Simulation summary

monoclinic hafnium dioxide, Si_Hf-Sc_Hf associate, charge 0, spin 1/2, about C1 symmetry, nucleus: O with 1 O at 2.10 Å and 3 Hf at 2.10 to 2.16 Å, 2.1 Å from the atom with the most spin by PBEsol on HSE06 geometries (remark: a lower, rearranged state exists) → isotropic ¹⁷O hyperfine constant A_iso -55.6 MHz, electron–nuclear dipolar coupling constant T for ¹⁷O (A∥ = A_iso + 2T) -68.1 MHz, eQV_zz/h at the ¹⁷O nucleus -5.35 MHz, Voronoi spin population of the atom 0.426 electrons
alpha-aluminium oxide, Ga_Al-C_Al associate, charge 0, spin 1/2, about C1 symmetry, nucleus: O with 1 C at 1.38 Å, 2 Al at 1.95 to 2.15 Å and 1 Ga at 2.23 Å, 1.38 Å from the atom with the most spin by DFT-HSE06 (remark: this charge is never the stable one) → isotropic ¹⁷O hyperfine constant A_iso -14.6 MHz, electron–nuclear dipolar coupling constant T for ¹⁷O (A∥ = A_iso + 2T) -13.7 MHz, eQV_zz/h at the ¹⁷O nucleus -9.05 MHz, EFG asymmetry parameter η 0.22, Voronoi spin population of the atom 0.068 electrons, spin-up minus spin-down s occupation in the atom's PAW sphere 0.002 electrons